{"compound": "amorphous In-Zn oxide (In:Zn = 1:2)", "system": "O atom (bonded to 2 In and 2 Zn; to 2 In and 3 Zn without the defect; 3.40 Å from the defect) at interstitial H (charge +1; as a hydroxyl; nearest metals Zn at 2.3 Å, Zn at 2.5 Å, Zn at 2.5 Å, In at 2.6 Å and Zn at 2.7 Å)", "method": "DFT (r2SCAN)", "remark": "such values missed their lab check; a learned potential made the glass; the sign means little, as η is near 1", "¹⁷O C_Q [MHz]": -2.68, "quadrupolar asymmetry parameter η_Q": 0.93}
{"compound": "amorphous In-Zn oxide (In:Zn = 2:1)", "system": "O atom (bonded to 2 In and 1 Zn; 3.36 Å from the defect) at interstitial H (charge +1; as a hydroxyl; nearest metals Zn at 2.3 Å, Zn at 2.4 Å, In at 2.7 Å, Zn at 2.9 Å and In at 2.9 Å)", "method": "DFT (r2SCAN)", "remark": "such values missed their lab check; a learned potential made the glass", "¹⁷O C_Q [MHz]": 5.20, "quadrupolar asymmetry parameter η_Q": 0.63}
{"compound": "amorphous In-Ga-Zn oxide (In:Ga:Zn = 1:4:1)", "system": "O atom (bonded to 1 In and 2 Ga; 3.18 Å from the defect) at interstitial H (charge +1; as a hydroxyl; nearest metals Ga at 2.5 Å, Ga at 2.6 Å, Ga at 2.6 Å, Ga at 3.1 Å and Ga at 3.2 Å)", "method": "HSE06 on r²SCAN geometries", "remark": "such values missed their lab check; a learned potential made the glass", "¹⁷O C_Q [MHz]": 4.35}
{"compound": "amorphous GaZnO_x (Ga/Zn = 2/1)", "system": "O atom (bonded to 2 Ga and 1 Zn at 1.87 to 2.02 Å) (the higher in coupling of 2 such), undefected host, quenched structure no. 8", "method": "LAK on r²SCAN geometries", "remark": "such values missed their lab check; a learned potential made the glass", "¹⁷O C_Q [MHz]": 5.87}
{"compound": "amorphous In-Ga-Zn oxide (In:Ga:Zn = 3:2:1)", "system": "O atom (bonded to 2 In and 1 Ga at 1.87 to 2.13 Å), defect-free, quenched sample 3", "method": "LAK on r²SCAN geometries", "remark": "such values missed their lab check; a learned potential made the glass", "¹⁷O C_Q [MHz]": 5.55}
{"compound": "amorphous InZnO_x (In/Zn = 1/3)", "system": "O atom (bonded to 4 Zn; 3.33 Å from the defect) at an O vacancy holding one H (charge -1; as H on metal; the missing O was bonded to 3 In and 1 Zn; nearest metals Zn at 1.8 Å, In at 1.9 Å, Zn at 2.0 Å, In at 2.8 Å and In at 3.7 Å)", "method": "LAK on r²SCAN geometries", "remark": "such values missed their lab check; a learned potential made the glass; it may ionize in a larger cell; metals trap two of the electrons, and in HSE06 such forms are almost never as stable as charge +1; includes a lasting rearrangement of the glass", "¹⁷O C_Q [MHz]": -2.06}
{"compound": "amorphous GaZnO_x (Ga/Zn = 1/2)", "system": "O atom (bonded to 1 Ga and 2 Zn; 3.50 Å from the defect) at an O vacancy holding one H (charge -1; as H on metal; the missing O was bonded to 3 Ga; nearest metals Ga at 1.5 Å, Ga at 1.9 Å, Ga at 2.0 Å, Zn at 2.5 Å and Zn at 3.4 Å)", "method": "LAK on r²SCAN geometries", "remark": "such values missed their lab check; a learned potential made the glass; it may ionize in a larger cell; metals trap two of the electrons, and in HSE06 such forms are almost never as stable as charge +1", "¹⁷O C_Q [MHz]": 5.37}
{"compound": "amorphous Ga₂O₃ (a-Ga₂O₃)", "system": "O atom (bonded to 3 Ga at 1.87 to 1.90 Å), undefected host, quenched structure no. 7", "method": "r²SCAN with semicore states", "remark": "such values missed their lab check; a learned potential made the glass", "¹⁷O C_Q [MHz]": 6.52}
{"compound": "amorphous InGaO_x (In/Ga = 1/2)", "system": "O atom (bonded to 1 In and 2 Ga at 1.83 to 2.08 Å), undefected host, quenched structure no. 6", "method": "LAK on r²SCAN geometries", "remark": "such values missed their lab check; a learned potential made the glass", "¹⁷O C_Q [MHz]": 5.29}
{"compound": "amorphous GaZnO_x (Ga/Zn = 5/1)", "system": "O atom (bonded to 2 Ga and 1 Zn; 3.46 Å from the defect) at an O vacancy (charge 0; the missing O was bonded to 3 Ga; nearest metals Ga at 1.5 Å, Ga at 1.8 Å, Ga at 2.4 Å, Zn at 3.2 Å and Ga at 3.5 Å)", "method": "DFT (r2SCAN)", "remark": "such values missed their lab check; a learned potential made the glass", "¹⁷O C_Q [MHz]": 5.79, "quadrupolar asymmetry parameter η_Q": 0.46}
{"compound": "amorphous indium gallium zinc oxide with an atomic ratio of In:Ga:Zn = 2:3:1", "system": "O atom (bonded to 2 In and 1 Ga at 1.95 to 2.04 Å), undefected host, quenched structure no. 4", "method": "LAK on r²SCAN geometries", "remark": "such values missed their lab check; a learned potential made the glass", "¹⁷O C_Q [MHz]": 2.37}
{"compound": "amorphous GaZnO_x (Ga/Zn = 1/5)", "system": "O atom (bonded to 4 Zn at 1.94 to 2.05 Å), undefected host, quenched structure no. 5", "method": "LAK on r²SCAN geometries", "remark": "such values missed their lab check; a learned potential made the glass", "¹⁷O C_Q [MHz]": -2.47}
{"compound": "amorphous InZnO_x (In/Zn = 5/1)", "system": "O atom (bonded to 4 In; 2.79 Å from the defect) at an O vacancy holding two H (charge 0; as two H on metals; the missing O was bonded to 2 In and 1 Zn; nearest metals Zn at 1.9 Å, In at 2.2 Å, In at 2.4 Å, Zn at 3.2 Å and In at 3.4 Å)", "method": "DFT (r2SCAN)", "remark": "such values missed their lab check; a learned potential made the glass; the structure isn't a minimum in HSE06", "¹⁷O C_Q [MHz]": 2.22, "quadrupolar asymmetry parameter η_Q": 0.61}
{"compound": "amorphous indium gallium zinc oxide with an atomic ratio of In:Ga:Zn = 5:1:6", "system": "O atom (bonded to 2 In and 2 Zn; 3.16 Å from the defect) at an O vacancy (charge +2; the missing O was bonded to 2 In and 2 Zn; nearest metals Zn at 2.1 Å, In at 2.2 Å, In at 2.6 Å, Zn at 2.8 Å and Zn at 3.1 Å)", "method": "DFT (r2SCAN)", "remark": "such values missed their lab check; a learned potential made the glass", "¹⁷O C_Q [MHz]": -3.64, "quadrupolar asymmetry parameter η_Q": 0.15}
{"compound": "amorphous indium gallium zinc oxide with an atomic ratio of In:Ga:Zn = 5:1:3", "system": "O atom (bonded to 3 In and 1 Zn; 2.69 Å from the defect) at interstitial H (charge -1; as H on metal; nearest metals Zn at 1.7 Å, In at 1.9 Å, In at 2.7 Å, In at 3.3 Å and Ga at 3.3 Å)", "method": "HSE06 on r²SCAN geometries", "remark": "such values missed their lab check; a learned potential made the glass; usually not the lowest form at this charge", "¹⁷O C_Q [MHz]": 2.61}
{"compound": "amorphous InGaO_x (In/Ga = 2/1)", "system": "O atom (bonded to 4 In at 2.10 to 2.31 Å), undefected host, quenched structure no. 5", "method": "r²SCAN with semicore states", "remark": "such values missed their lab check; a learned potential made the glass; the sign means little, as η is near 1", "¹⁷O C_Q [MHz]": -2.32}
{"compound": "amorphous In-Ga oxide (In:Ga = 1:5)", "system": "O atom (bonded to 1 In and 2 Ga at 1.90 to 2.26 Å), defect-free, quenched sample 4", "method": "r²SCAN with semicore states", "remark": "such values missed their lab check; a learned potential made the glass", "¹⁷O C_Q [MHz]": 1.80}
{"compound": "amorphous In-Ga-Zn oxide (In:Ga:Zn = 4:1:1)", "system": "O atom (bonded to 2 In, 1 Ga and 1 Zn; 3.99 Å from the defect) at interstitial H (charge -1; as a hydroxyl; nearest metals In at 2.6 Å, In at 2.7 Å, In at 2.8 Å, Zn at 3.2 Å and In at 3.2 Å)", "method": "LAK on r²SCAN geometries", "remark": "such values missed their lab check; a learned potential made the glass; it may ionize in a larger cell; metals trap two of the electrons, and in HSE06 such forms are almost never as stable as charge +1", "¹⁷O C_Q [MHz]": -3.20}
{"compound": "amorphous indium gallium zinc oxide with an atomic ratio of In:Ga:Zn = 1:3:2", "system": "O atom (bonded to 2 In and 2 Ga; 2.93 Å from the defect) at interstitial H (charge +1; as a hydroxyl; nearest metals Ga at 2.5 Å, Ga at 2.5 Å, Ga at 3.3 Å, Zn at 3.4 Å and Ga at 3.5 Å)", "method": "LAK on r²SCAN geometries", "remark": "such values missed their lab check; a learned potential made the glass", "¹⁷O C_Q [MHz]": 0.77}
{"compound": "amorphous In-Ga-Zn oxide (In:Ga:Zn = 1:2:1)", "system": "O atom (bonded to 3 Ga at 1.83 to 1.99 Å), defect-free, quenched sample 6", "method": "LAK on r²SCAN geometries", "remark": "such values missed their lab check; a learned potential made the glass", "¹⁷O C_Q [MHz]": 5.35}
{"compound": "amorphous indium gallium zinc oxide with an atomic ratio of In:Ga:Zn = 3:1:2", "system": "O atom (bonded to 3 In and 1 Zn; 3.11 Å from the defect) at an O vacancy with one H 4.0 Å away (charge -1; as H on metal; the missing O was bonded to 2 In and 2 Zn; the metals nearest to the vacant site are In at 1.3 Å, In at 1.7 Å, In at 2.8 Å, Zn at 3.8 Å and Ga at 3.8 Å)", "method": "DFT (r2SCAN)", "remark": "such values missed their lab check; a learned potential made the glass; metals trap two of the electrons, and in HSE06 such forms are almost never as stable as charge +1; the sign means little, as η is near 1", "¹⁷O C_Q [MHz]": 1.73, "quadrupolar asymmetry parameter η_Q": 0.95}
{"compound": "amorphous indium gallium zinc oxide with an atomic ratio of In:Ga:Zn = 1:3:6", "system": "O atom (bonded to 2 Ga and 2 Zn at 1.86 to 2.10 Å), undefected host, quenched structure no. 8", "method": "r²SCAN with semicore states", "remark": "such values missed their lab check; a learned potential made the glass", "¹⁷O C_Q [MHz]": 2.52}
{"compound": "amorphous indium gallium zinc oxide with an atomic ratio of In:Ga:Zn = 3:1:1", "system": "O atom (bonded to 2 In and 1 Ga; 3.56 Å from the defect) at an O vacancy (charge +2; the missing O was bonded to 3 In and 1 Zn; nearest metals In at 2.5 Å, In at 2.6 Å, Zn at 2.7 Å, In at 2.9 Å and In at 3.4 Å)", "method": "HSE06 on r²SCAN geometries", "remark": "such values missed their lab check; a learned potential made the glass", "¹⁷O C_Q [MHz]": 6.43}
{"compound": "amorphous In₂O₃ (a-In₂O₃)", "system": "O atom (bonded to 3 In; 3.04 Å from the defect) at an O vacancy holding two H (charge 0; as two H on metals; the missing O was bonded to 3 In; nearest metals In at 2.2 Å, In at 2.3 Å, In at 2.4 Å, In at 3.2 Å and In at 3.2 Å)", "method": "DFT (r2SCAN)", "remark": "such values missed their lab check; a learned potential made the glass", "¹⁷O C_Q [MHz]": -3.39, "quadrupolar asymmetry parameter η_Q": 0.50}
{"compound": "amorphous indium gallium zinc oxide with an atomic ratio of In:Ga:Zn = 2:1:3", "system": "O atom (neighbours Zn at 1.98 Å (which has 3 O), In at 2.09 Å (5 O), In at 2.18 Å (6 O), In at 2.18 Å (4 O); 2.59 Å from the defect) at an O vacancy holding one H (charge +1; as H on metal; the missing O was bonded to 2 In and 2 Zn; nearest metals Zn at 1.8 Å, In at 2.0 Å, In at 2.5 Å, Zn at 2.7 Å and In at 3.5 Å)", "method": "LAK on r²SCAN geometries", "remark": "such values missed their lab check; a learned potential made the glass", "¹⁷O C_Q [MHz]": -1.45, "quadrupolar asymmetry parameter η_Q": 0.48}
{"compound": "amorphous InGaO_x (In/Ga = 3/1)", "system": "O atom (bonded to 3 In and 1 Ga; 2.90 Å from the defect) (the higher in coupling of 2 such) at an O vacancy (charge 0; the missing O was bonded to 3 In and 1 Ga; nearest metals Ga at 1.6 Å, In at 2.0 Å, In at 2.3 Å, In at 2.7 Å and Ga at 3.4 Å)", "method": "DFT (r2SCAN)", "remark": "such values missed their lab check; a learned potential made the glass; it may ionize in a larger cell", "¹⁷O C_Q [MHz]": 2.03, "quadrupolar asymmetry parameter η_Q": 0.62}
{"compound": "amorphous In-Zn oxide (In:Zn = 1:1)", "system": "O atom (bonded to 3 In; 3.16 Å from the defect) at an O vacancy with one H 3.4 Å away (charge -1; as H on metal; the missing O was bonded to 3 In and 1 Zn; the metals nearest to the vacant site are Zn at 1.6 Å, In at 1.9 Å, In at 1.9 Å, In at 2.8 Å and In at 3.4 Å)", "method": "LAK on r²SCAN geometries", "remark": "such values missed their lab check; a learned potential made the glass; it may ionize in a larger cell; metals trap two of the electrons, and in HSE06 such forms are almost never as stable as charge +1", "¹⁷O C_Q [MHz]": 4.89}